{"formula": "zinc-blende Si0.5Ge0.5", "sg": "F-43m, no. 216", "xc": "revPBE", "Γ-point frequency of the computational cell's topmost phonon branch [cm-1]": 398.6}
{"formula": "In3Ga2PAs4", "sg": "R3m, no. 160", "xc": "PET-OMat-S (machine-learned potential)", "remark": "without LO-TO splitting", "top zone-centre optical mode [cm-1]": 305}
{"formula": "ordered Mg0.5Zn0.5O", "sg": "P3m1, no. 156", "case": "(11-20)-oriented surface, 8.2 Å thick", "xc": "PBEsol", "specific surface energy [J m⁻²]": 1.23}
{"formula": "LuCuS2", "sg": "P3m1, no. 156", "case": "(11-20)-oriented surface, 7.6 Å thick", "xc": "PBE+D3(BJ)", "CBM depth below vacuum [eV]": 2.95}
{"formula": "Hf2Au", "sg": "I4/mmm, no. 139", "case": "(110)-oriented surface, 4.5 Å thick", "xc": "PBE", "DOS near EF (about ±0.2 eV) [states/eV per atom]": 1.575}
{"formula": "Bi3Sb", "sg": "Cm", "case": "(010) surface, 6.8 Å film", "xc": "PBEsol", "work function φ [eV]": 4.08}
{"formula": "MgFe2O3", "sg": "I4/mmm, no. 139", "case": "(001)-oriented surface, 12.9 Å thick", "xc": "PBEsol", "net magnetization [μ_B/atom]": 1.32}
{"formula": "LaThRu6B4", "sg": "P6/mmm, no. 191", "xc": "PBEsol", "formation energy per atom [eV/atom]": -0.47}
{"formula": "ordered Mg0.25Cd0.75O", "sg": "Amm2, no. 38", "case": "(010)-oriented surface, 8.7 Å thick", "xc": "r²SCAN+D3(BJ)", "remark": "doubtful: it includes the strain energy of another functional's geometry", "specific surface energy [J m⁻²]": 2.34}
{"formula": "LiGaTe2", "case": "(11-20) surface slab, slab thickness of about 11 Å, indexed in the ordered cell, Te atoms nearest the surface replaced with S", "xc": "r2SCAN", "CBM depth below vacuum [eV]": 4.24}
{"formula": "TiWO4", "sg": "I-4m2, no. 119", "case": "(100)-oriented surface, 7.8 Å thick", "xc": "r2SCAN", "specific surface energy [J m⁻²]": 0.99}
{"formula": "In3GaTe2Se2", "sg": "P3m1, no. 156", "case": "mercury substituting for indium (next to 1 In and 3 Te), 1/12 substitution", "xc": "PBE+D3(BJ)", "a-axis lattice constant [Å]": 4.113, "unit-cell parameter c [Å]": 16.52, "mean dopant-site bond length (CN = 4) [Å]": 2.819, "atomic volume change ΔΩ/Ω0 [%]": -1.040}
{"formula": "CdHgSSe", "sg": "R3m, no. 160", "case": "(11-20)-oriented surface, 6.3 Å thick", "xc": "PET-OMat-S (machine-learned potential)", "specific surface energy [J m⁻²]": 0.24}
{"formula": "AlB2-type ZrB2", "xc": "MS2", "DOS near EF (about ±0.4 eV) [states/eV per atom]": 0.095}
{"formula": "Cr3NiSb4", "sg": "P-3m1, no. 164", "case": "(10-10)-oriented surface, 10.3 Å thick", "xc": "LDA", "net magnetization [μ_B/atom]": 1.10}
{"formula": "ordered RuGa0.5Al0.5", "sg": "P4/mmm, no. 123", "case": "neutral aluminum vacancy, 32-atom host supercell, chemical potentials taken from the elemental phases", "xc": "PBEsol", "formation energy [eV]": 4.44}
{"formula": "SnSi5C6", "sg": "P3m1, no. 156", "xc": "PBE", "incompressibility [GPa]": 192}
{"formula": "NiO", "case": "(001) film, about 8 Å thick, with Zn for the outermost Ni", "xc": "WC", "DOS near EF (about ±0.2 eV) [states/eV per atom]": 0.210, "spin polarisation of the electronic states near the Fermi level [%]": -11.12, "max. atomic spin moment ms [μ_B]": 1.438}
{"formula": "In3GaSe3S", "sg": "P3m1, no. 156", "case": "iodine substituting for selenium (site 1 of 3), 1/12 substitution", "xc": "r²SCAN+D3(BJ)", "calculated widest DOS gap near the Fermi level EF [eV]": 0.853, "calculated energy gap between occupied and unoccupied states [eV]": 0.000}
{"formula": "Hf2ZrCN2", "sg": "Imm2", "case": "(010) surface, 4.5 Å film", "xc": "PBEsol", "work function φ [eV]": 2.55}
{"formula": "C", "sg": "R-3m", "case": "sheet, 5 layers", "xc": "PBE+D2", "cleavage energy Ecl [J m⁻²]": 0.38}
{"formula": "Ga2Al3As2Sb3", "sg": "Cm, no. 8", "xc": "PET-OMAD-S (machine-learned potential)", "Voigt–Reuss–Hill shear modulus [GPa]": 30.32, "polycrystalline Young's modulus (Hill) [GPa]": 76.64}
{"formula": "AuPS4", "sg": "I-4", "case": "(100) surface, 9.8 Å film", "xc": "PBEsol", "CBM depth below vacuum [eV]": 5.04}
{"formula": "CaZnF4", "sg": "I41/a", "xc": "PBE", "a-axis lattice constant [Å]": 5.351, "unit-cell parameter c [Å]": 11.22, "calculated density [g/cm³]": 3.750, "average nearest-neighbor distance [Å]": 2.025, "minimum atomic pair distance r_min [Å]": 1.958, "experiment": "a = 5.279, c = 11.021 Å (scheelite)"}